- monoclinic Co₅Ga₄Bi₂ (space group C2/m): r2SCAN largest atomic moment 0.89 μB, magnetisation 0.00 T, size of the spin polarisation at Fermi level 0.00 %
- rhombohedral Cs₁₃Pd₅C₁₂ (space group R3̄): r2SCAN (remark: the magnetic order is undecided) largest atomic moment 0.04 μB, magnetisation 0.01 T